Calculated properties

Compound, Space group, Functional, Remark, Transverse speed of sound in a polycrystal [km/s], Elastic Debye temperature [K]
Sr4Mg4SiGe3, Pm, PET-OMAD-S (machine-learned potential), -, 2.887, 324.1
MgCd4Te2S3, Cm, PET-OMat-S (machine-learned potential), -, 1.842, 199.7
MgCdZnO3, P21/m, DFT (PBEsol), -, 3.026, 458.8
Ba6Sr2CaZn3, Cmm2, HSE06 hybrid DFT, -, 1.544, 140.8
Ca3Zn3Bi2SbH3, R3, PET-MAD-S 1.6+D3(BJ) (machine-learned potential), -, 2.145, 262.4
HfZr3V4Sn4, Amm2, SevenNet-0 (machine-learned potential), doubtful: it relaxed to a cell whose proportions differ from the given one's by over 8%, 1.755, 215.5
CuSn2GaO4, C2/m, HSE12s, -, 2.638, 359.6
Sr3CaN4H2, P1, PET-OMat-S (machine-learned potential), -, 2.599, 332.3